Computed values

Formula	Space group	Case	Method	Remark	Result
alpha-quartz SiO<sub>2</sub>	-	S–Zr complex (S<sub>O</sub>–Zr<sub>Si</sub>), M<sub>tot</sub> = 1 μ_B at q = -1, M<sub>tot</sub> = 0 μ_B at q = -2	HSE06	it has rearranged away from the named sites; a lower electronic state was found; such energies were too low in their lab check	vertical optical ionization energy, electron to the conduction band, initial charge state -2 2.90 eV; photon energy of vertical emission on hole capture at charge -2, if radiative 4.92 eV
monoclinic HfO<sub>2</sub>	-	Ta–H complex (Ta<sub>Hf</sub>–H<sub>i</sub>), total magnetization (μB): 1 for q = +1, 0 for q = 0, metastable minimum for q = +1	HSE06	one charge is never the lowest (negative U); a lower electronic state was found; such energies were too low in their lab check	vertical optical ionization energy, electron to the conduction band, initial charge state 0 4.97 eV
β-Ga<sub>2</sub>O<sub>3</sub>	C2/m	Se dopant on an O site, O site with Ga coordination number 3 and average bond distance 1.91 Å, supercell moment 0 μB for charge +4, 1 μB for charge +3, metastable atomic arrangement for charge +4	r²SCAN	it has rearranged away from the named sites; one charge is never the lowest (negative U); an unsure charge correction; the host also self-traps holes; such energies were too low in their lab check	vertical photoionisation energy for hole release from charge state +4 2.49 eV
diamond cubic Si	Fd-3m	F–O complex (F<sub>i</sub>–O<sub>i</sub>), total magnetization (μB): 1 for q = 0, 0 for q = -1, metastable minimum for q = -1	HISS	one charge is never the lowest (negative U); one charge would lose its carrier to a band; such values missed their lab check	vertical optical ionization energy, electron to the conduction band, initial charge state -1 0.08 eV; photon energy of vertical emission on hole capture at charge -1, if radiative 1.34 eV